Simulation summary

When ordered HfS0.5Se1.5 [Pm] is calculated with rVV10, the ΔEf is -1.4 eV/atom. When LiScCuAl [F-43m] is calculated with PBEsol, the ΔEf is -0.4 eV/atom. We ran HSE06 on AlBa2O6Ta [Fm-3m] and found that its calculated band-gap energy is 5.2 eV. When Cl6CsInK2 [R3] (ε_biax = +1% in the (0001) plane) is calculated with PBEsol (remark: without LO-TO splitting), the ω_max(Γ) is 259 1/cm. When ordered CsMg0.5Zn0.5AgSe2 [C222] is calculated with DSH, the calculated band-gap energy is 3.7 eV. When ordered Ag2Si0.5Ge0.5S3 [Cm] is calculated with PET-MAD-S 1.6 (machine-learned potential), the arithmetic mean of the Voigt and Reuss shear moduli is 10.02 GPa, the Young's modulus E in the Hill approximation is 28.30 GPa, the highest zone-center phonon frequency of the computed cell is 558.9 1/cm, the Ag2GeS3–Ag2SiS3 mixing energy (Imm2 endmembers as reference) is -1.454 meV per atom, the VRH Poisson's ratio is 0.411 and the polycrystalline P-wave velocity is 3.801 km s⁻¹. We ran r2SCAN+SOC on Pd2NiSn [Fm-3m] (on the lattice of Pd2AgSn) and found that its DOS near EF (about ±0.2 eV) is 0.783 states/eV per atom, its largest single-site spin moment (m_max) is 0.533 μ_B and its magnitude of the largest atomic orbital magnetic moment is 0.083 μ_B. When CsHBrI [Pm] is calculated with PET-MAD-S 1.6 (machine-learned potential), the bulk modulus K is 8 GPa. When AlCaIr2Ta [I-4m2] is calculated with LDA, the DOS near EF (about ±0.2 eV) is 0.666 states/eV per atom. We ran AM05 on Al5Ga [Cmmm] and found that its DOS near EF (about ±0.2 eV) is 0.412 states/eV per atom. When AgKO2 [C2/m] is calculated with PBEsol, the εs is 8. When Al4GaInP6 [P3m1] is calculated with PET-MAD-S 1.6 (machine-learned potential), the c44 is 36.24 GPa, the VRH Poisson's ratio is 0.263, the calculated Vickers hardness (empirical relation) is 6.656 GPa, the polycrystalline P-wave velocity is 6.646 km s⁻¹, the polycrystalline transverse sound velocity is 3.770 km s⁻¹ and the Debye temperature derived from elastic moduli is 449.9 K. When AsGa6P3Sb2 [P3m1] is calculated with PET-OMAD-S (machine-learned potential), the volume per atom is 23 Å^3/atom. We ran PBEsol+D3(BJ) on C2ClNO [P-1] (under 1.5 GPa pressure) and found that its calculated minimum direct band gap is 2.837 eV. When Cu2NbAs2 [P-3m1] is calculated with LDA, the ΔEf is -0.1 eV/atom. When Ag3VTe4 [P-43m] (+2% biaxial strain in the (110) plane) is calculated with HSE06 (remark: without LO-TO splitting), the ω_max(Γ) is 272 1/cm.